Calculated properties

[r2SCAN+rVV10] initially clean ZrN(100) with 1.2 nm⁻² of N replaced, each by 3 Cl, reaction N(surface) + 3 HCl(g) → 3 Cl(surface) + NH3(g), periodic surface cell, 0.84 nm² in area (remark: not checked against measurements): coverage-averaged reaction energy, 0 → this coverage = -4.92 eV
[HSE06 (relaxed in HSE06)] fluorine substituting for oxygen in amorphous indium gallium zinc oxide (In:Ga:Zn = 1:1:2), at an O position whose bonds measured 1.92 and 1.95 Å to Zn and 2.11 Å to In before the defect was introduced (remark: a learned potential made the glass; not checked against measurements; one site in one model): Fermi level, counted upwards from the conduction band minimum, at which the ion takes two electrons and parts into a neutral O vacancy and a distant ion (charge +1) = 0.12 eV
[HSE06] Hf0.5Zr0.5O2 in the polar orthorhombic Pca2_1 structure with Ca replacing 3.12% of the cations and O vacancies on 1.56% (compensating) and 1.56% (uncompensated) of the O sites, fully relaxed, single Zr16Hf15CaO62 SQS (remark: not checked against measurements): lattice parameter a = 5.241 Å, unit-cell edge b = 5.054 Å, cell parameter c = 5.090 Å
[ωB97X-D3(BJ)] the product complex of the gas-phase abstraction SiH(N(CH3)2)3 + O → SiH(N(CH2)(CH3))(N(CH3)2)2 + OH, triplet: C-H bond length (bond that breaks during the reaction) = 2.02 Å, C-H MBO (bond broken on reaction) = 0.17, r(O–H) for the bond made in the reaction = 1.00 Å, MBO(O–H) for the bond formed during the reaction = 0.90